bilayer of α-In2Se3-type Ga2Te3 (fourfold side down) on α-In2Se3-type Ga2Te3 (fourfold side up) in AcBbA BaAcB stacking, anion positions in capital letters, lowest atomic plane first | DFT-LDA (remark: not checked against measurements; rough, as the gap is nearly or fully closed; a layer's own planes slip at some shifts, so it may keep its form only by symmetry) | valence band maximum with respect to the top-surface vacuum level: -5.231 eV | E_C − E_vac,top: -5.211 eV
a bilayer of H-WSTe (S-W-Te from the bottom) in AbA BaB stacking, sites lettered from the bottom, anions in capitals | DFT-LDA (remark: not checked against measurements; rough, as the gap is nearly or fully closed) | valence band maximum with respect to the top-surface vacuum level: -3.437 eV | E_C − E_vac,top: -3.295 eV